crystal & symmetry & functional & density of states within about 0.4 eV of the Fermi level [states/eV per atom] & highest zone-centre vibration of the computed cell [cm⁻¹] & Drude plasma energy (mean over directions) [eV] & Drude plasma energy (in the basal plane) [eV] & Drude plasma energy (along c) [eV] & resistivity times mean free path, ρλ (mean over directions) [10⁻¹⁶ Ω m²] \\
\hline
YGa2 & P6/mmm & DFT (PBEsol) & 0.434 & 278.6 & 4.893 & 5.171 & 4.283 & 14.31 \\